Computed values

Compound	Case	Functional	Remark	ALD window upper limit (scan range 50–400 °C) [°C]
HCOOH-based thermal ALD of rhodium on Rh(100) from the acetylacetonate precursor Rh(C₂H₄)₂(acac)	doses: 10 Pa for 2 s then 100 Pa for 10 s, with 5 s purges, acac: acetylacetonate	a mean-field microkinetic model on optB88-vdW//rev-vdW-DF2 (worse than guessing on published processes)	this model missed its lab check; the model has no sink for the precursor's carbon, so any that stays limits growth; no sign that the precursor is stable	400
thermally driven ALD of Ru on Ru(10-11) with ruthenium 2,4-pentanedionate, Ru(C5H7O2)3, followed by N₂H₄	doses: 10 Pa for 2 s then 100 Pa for 10 s, with 5 s purges, acac: acetylacetonate	a mean-field microkinetic model on optB88-vdW//rev-vdW-DF2 (worse than guessing on published processes)	this model missed its lab check; the precursor already loosens a ligand as it lands; the model has no sink for the precursor's carbon, so any that stays limits growth; no sign that the precursor is stable	400
thermal ALD of W on W(110) from WH2Cp2, then O3, then H2	doses: 10 Pa for 2 s then 100 Pa for 10 s then 100 Pa for 10 s, with 5 s purges	a mean-field microkinetic model on optB88-vdW//rev-vdW-DF2 (worse than guessing on published processes)	this model missed its lab check; the precursor already loosens a ligand as it lands; the model has no sink for the precursor's carbon, so any that stays limits growth; no sign that the precursor is stable; saturation is unsure, as dense layers rebuild the surface	400
thermal ALD of Mo on Mo(111) from MoH2Cp2, then H2O	doses: 10 Pa for 2 s then 100 Pa for 10 s, with 5 s purges	a mean-field microkinetic model on r²SCAN+rVV10//rev-vdW-DF2 (worse than guessing on published processes)	this model missed its lab check; the precursor already loosens a ligand as it lands; the model has no sink for the precursor's carbon, so any that stays limits growth; no sign that the precursor is stable; saturation is unsure, as dense layers rebuild the surface	400